Calculated properties

According to r²SCAN, H_i near the SiO2/Si0.75Ge0.25(110) interface, Si0.75Ge0.25 strained to Si (9.4 Å into the Si0.75Ge0.25 from interface 2, bonded to 1 Ge + 1 Si at charge +1, bonded to 1 Si at charge -1) (remark: one site in one model; includes a wider rearrangement of the stack; its depth differs with its charge; the same calculation in HSE06 missed its lab check) has a +1/-1 CTL relative to the Si0.75Ge0.25 VBM of 0.31 eV.